α-cristobalite SiO$_{2}$(101) with 4.9 Q3 silanols (single Si-OH) per nm², reaction O-VOCl2* + H2O + H2O → O-VOCl(OH)* + HCl + H2O (co-reactant's ligand exchange; following O-H* + VOCl3 → O-VOCl2* + HCl; the grafted V is bonded to one O of the surface), slab model with a 1.63 nm² lateral cell | r2SCAN+rVV10 (remark: not checked against measurements) | co-adsorption energy of both molecules before reaction (negative if bound): -1.28 eV | reaction energy (from the separated reactants to the separated products): 0.06 eV | reaction energy (from the separated reactants to the adsorbed products, before desorption): -0.71 eV | desorption energy of both gaseous products: 0.78 eV